Simulation summary

Formula; Symmetry; System; Method; Solution energy of P relative to its pure element [eV]; Dissolution energy of phosphorus at saturation [eV]; P solute misfit volume ΔV [Å³]
C2SiTa4; Cmcm; P as a dilute alloying solute; r²SCAN; -0.58; 0.54; -1.5
θ-tantalum mononitride; -; P as a dilute alloying solute; r²SCAN; 1.00; 2.62; 10.3
CuSi; Immm; P as a dilute alloying solute; r²SCAN; 0.04; 0.55; 0.0
Hf4BN3; Pm-3m; dilute P solute; r²SCAN; -0.61; 2.18; 12.5
CoNiSi4; P4/mmm; dilute P solute; LDA; 0.00; 0.50; -0.2